DFT results

crystal	space group	system	functional	remark	conduction-band effective mass [m_e]	lab value
high quartz (SiO₂)	-	+2% (112̄0) biaxial strain, out-of-plane dimension fixed	r²SCAN	-	0.52	SiO2 (amorphous): electron mass = 0.5 m_e (film, tunnelling effective mass, thermally grown thin oxide, Fowler-Nordheim tunnelling)
ordered Sc₀.₅Al₀.₅N	P4/mmm	-0.8% (110) biaxial strain	r²SCAN	-	0.28	-
Ba₄Ti₂PtO₁₀	Cmce	ε_[010] = +3%, uniaxial	r²SCAN	doubtful	1.58	-
YScInN3	Imm2	+5.4% shear strain between [001] and [100]	LDA	-	0.39	-
Cd₂HgF₆	Immm	+1% (100) biaxial strain	LDA	-	0.34	-
ScIn₂AlN₄	P4̄2m	at the lattice parameters of ScGa₂AlN₄	PBE	-	0.28	-
LiInO₂	I4₁/amd	P = 10 GPa	rSCAN	-	0.34	-
ordered W₀.₇₅Mo₀.₂₅Se₂	Pmm2	-	GFN1-xTB (tight binding)	-	0.68	-
MgZnHgTe₃	Imm2	+1% (001) biaxial strain	r²SCAN	-	0.10	-
Pb₂InNbO₆	P4/mmm	-	PBEsol	doubtful	0.41	-
diamond (C)	-	P = 2 GPa	LDA	-	0.40	C (diamond, Fd-3m) at ambient pressure: electron mass = 0.386 m_e (single crystal, conductivity, time-resolved cyclotron resonance)
InGa₄P₃As₂	R3m	-	PBEsol	-	0.06	-